GGA-PBEsol run on BaAgNiP2 [I-4m2, no. 119], (1 0 0) surface plane, 4.1 Å thick film finished: γ_surf = 0.68 J m⁻²